Computed values

## Ge2 Zn2 Zr1 [Cmcm, orthorhombic]
r2SCAN+D3(BJ)-ATM results
electronic DOS in a window of about ±0.2 eV centered on the Fermi energy: 0.276 states/eV per atom

## Lu1 Nb1 O4(001) surface [C2/m, monoclinic], 20.2 Å film
GGA-PBEsol results
theoretical band-gap energy: 2.85 eV

## Co3 Ir1 Si2 [Pmc21, orthorhombic]
AM05 results
electronic DOS in a window of about ±0.4 eV centered on the Fermi energy: 0.929 states/eV per atom
spin polarization near the Fermi level: -16.14 %
maximum spin magnetic moment on a single atom: 0.780 μB

## In1 Sn1 Sr2 [P21/m, monoclinic], Sr-site Ca (next to 4 In and 3 Sn), 1 in 16
SOGGA results
remark: doubtful: it includes the strain energy of another functional's geometry
ΔE_sub: 0.07 eV

## ordered Ga0.25Al0.75Sb [Amm2, orthorhombic], Sb-site Te (next to 4 Al), 1 in 16
HSE06 hybrid DFT results
theoretical maximum gap around the Fermi energy: 1.131 eV
theoretical electronic gap between occupied and empty levels: 0.000 eV

## In2 S2 Se2 Zn1 [P1, triclinic], Se-site I (site 2 of 2), 1 in 10
SCAN+rVV10 results
remark: doubtful: it includes the strain energy of another functional's geometry
ΔE_sub: 1.40 eV

## Mg1 Ni3(0001) surface [P63/mmc, hexagonal], 6.2 Å film
r2SCAN meta-GGA results
work function: 4.33 eV

## Au1 Ca2 Ga1(010) surface [Amm2, orthorhombic], 8.2 Å film
HSE06 hybrid DFT results
remark: doubtful: it includes the strain energy of another functional's geometry
surface energy γ: 0.72 J/m^2

## TiCu2Ge [P4/mmm]
DFT-LDA results
electronic DOS in a window of about ±0.4 eV centered on the Fermi energy: 0.574 states/eV per atom

## ordered Sr0.5Ca0.5Si0.75Ge0.25N [Pm, monoclinic]
GGA-PBEsol results
remark: doubtful: the cell and its end members may not have kept one structure
energy of mixing ΔE_mix (reference states: SrCaGe2N2 and SrCaSi2N2, both in space group P21/m): 10.63 meV/atom

## Hf1 Mg1 Ni1 Zn1(110) surface [F-43m, cubic], 8.9 Å film
vdW-DF-cx results
remark: doubtful: it includes the strain energy of another functional's geometry
surface energy γ: 1.97 J/m^2

## Mn2CoAl3 [P4/mmm], neutral Co vacancy, 24-atom cell
DFT-LDA results
electronic DOS in a window of about ±0.4 eV centered on the Fermi energy: 0.569 states/eV per atom
spin polarization near the Fermi level: -27.50 %
total magnetization of the cell: 20.28 μB
maximum spin magnetic moment on a single atom: 2.760 μB

## La2Zr2O5Te2 [I4/mmm], (101) surface, 8.1 Å film
r2SCAN meta-GGA results
surface energy γ: 0.75 J/m^2

## As1 Ni5 Zn2(100) surface [I4/mmm, tetragonal], 5.4 Å film
r2SCAN+rVV10 results
work function: 4.79 eV

## Au3 Pd4, slab model of the (001) surface, about 10 Å thick ({110} on the underlying cubic axes), with Ni for the outermost Pd
HSE06 hybrid DFT results
work function: 4.02 eV

## Fe2 Ni2 Pd1 Pt1(101) surface [P4/mmm, tetragonal], 7.7 Å film
GGA-PBEsol results
net magnetic moment μ: 1.31 μB/atom

## Cr1 Ni1 P2 Sr1(100) surface [I-4m2, tetragonal], 3.8 Å film
r2SCAN meta-GGA results
remark: doubtful
surface energy γ: 0.98 J/m^2

## ordered GaP0.5Sb0.5 [I-42d, tetragonal]
HSE06 hybrid DFT results
cell parameter a: 5.805 angstrom
c-axis length: 11.51 angstrom
calculated density: 5.003 g cm⁻³
mean nearest-neighbour distance: 2.451 angstrom
closest atom–atom distance: 2.389 angstrom

## ordered SnS1.5Te0.5 [P3m1, trigonal]
rev-vdW-DF2 results
electronic DOS in a window of about ±0.4 eV centered on the Fermi energy: 0.295 states/eV per atom

## La2PdCu3Zn4 [P-4m2]
SG4 results
electronic DOS in a window of about ±0.4 eV centered on the Fermi energy: 0.673 states/eV per atom

## N3 P1 Ru2 [Pm, monoclinic]
MACE-MPA-0 (machine-learned potential) results
shear modulus (VRH average): 33.28 GPa
VRH-averaged elastic modulus E: 91.70 GPa
highest zone-center phonon frequency of the computed cell: 839.6 cm-1
energy of mixing ΔE_mix (reference states: RuN2 and RuP2, both in space group Pnnm): 119.7 meV/atom
VRH Poisson's ratio: 0.378
longitudinal sound velocity vl (polycrystalline): 4.888 km s⁻¹

## In5 Ni1 Pd6(001) surface [Immm, orthorhombic], 19.4 Å film
BEEF-vdW results
electronic DOS in a window of about ±0.2 eV centered on the Fermi energy: 0.472 states/eV per atom

## As2 Cs1 In1 Mg1(010) surface [C2/m, monoclinic], 4.4 Å film
N12-SX results
IP: 4.17 eV

## YTlSeTe [P-6m2], (11-20) surface, 8.4 Å film
r2SCAN meta-GGA results
IP: 4.83 eV